DFT results

With r²SCAN, we obtain for LaCu2AlSi (P4/nmm) a mean interband ε2 from 800 to 2500 nm of 25.

Calculations on Hf3Pt12Sn (P4/mmm) with r²SCAN yield a mean interband ε2 from 800 to 2500 nm of 20.

Calculations on NiAu4Zn3 (P4/mmm) with r²SCAN yield a mean interband ε2 from 800 to 2500 nm of 37.

Calculations on SmOs2B2 (Fddd) with r²SCAN yield a mean interband ε2 from 800 to 2500 nm of 22.

Calculations on Mg3ZnGa3 (C2/m) with r²SCAN yield a mean interband ε2 from 800 to 2500 nm of 42.

With r²SCAN, we obtain for MoRu4Ga3 (I4/mmm) a mean interband ε2 from 800 to 2500 nm of 19.

With r²SCAN, we obtain for TaRhIr (P63/mmc) a mean interband ε2 from 800 to 2500 nm of 29.

Calculations on MgTi2Ir2CuAl2 (P-4m2) with r²SCAN yield a mean interband ε2 from 800 to 2500 nm of 7.1.